Calculations on ZnO (P6$_{3}$mc) (wurtzite structure, in uniaxial strain normal to (11-20), lateral lattice held) with RPBE (remark: not checked against measurements; in r2SCAN an instability sets in before the peak) yield an ideal strength under uniaxial strain (first maximum of the true stress) of 19.8 GPa and an engineering strain at the peak of the tensile stress–strain curve of 21 %.

With r²SCAN+rVV10, we obtain for a top Ba atom (originally bonded to 7 F) carrying 2 HCOO (the surface has 2 F fewer) on (111)-oriented BaF$_{2}$ surface (1.48 nm² cell) a Bader net atomic charge (NAC) of Ba of 1.70 e, an overall QTAIM (Bader) charge of the ligands of -1.73 e, an outward relaxation of the Ba atom of 0.07 Å, a shortest Ba–surface bond length of 2.58 Å and a no. of Ba-surface bonds left of 5.